Simulation summary

crystal & space group & case & method & remark & result \\
\hline
HfZrS$_2$Te$_2$ & - & 2D slab & DFT-r2SCAN & - & lattice parameter a 3.816 Å; lattice parameter b 6.607 Å; z$_{max}$ − z$_{min}$ of the atomic positions 3.759 Å \\
Pd$_9$Ni$_2$Te & P4/mmm, tetragonal & Mn-on-Pd substitution (Mn$_{Pd}$) (site 2 of 4), sublattice concentration 1/18 & DFT-r2SCAN & doubtful: the cells may be in different spin or electronic states, so their differences needn't come from the stated change & lattice parameter a 3.907 Å; unit-cell parameter c 11.75 Å; average distance from the dopant site to its 12 nearest neighbors 2.716 Å; atomic volume change ΔΩ/Ω$_0$ 0.306 % \\
FePd$_3$Cu & Cmcm, orthorhombic & - & DFT-r2SCAN & - & lattice parameter a 3.948 Å; lattice parameter b 17.79 Å; unit-cell parameter c 3.932 Å; calculated density 10.55 g/cm3; mean nearest-neighbour distance 2.599 Å; min. internuclear distance 2.586 Å \\
Mn$_{23}$C$_6$ & Fm$\bar{3}$m, cubic & Sn-on-Mn substitution (Sn$_{Mn}$) (3-fold site), sublattice concentration 1/23 & DFT-PBEsol & doubtful & lattice parameter a 10.37 Å; average distance from the dopant site to its 3 nearest neighbors 2.359 Å; atomic volume change ΔΩ/Ω$_0$ 3.843 % \\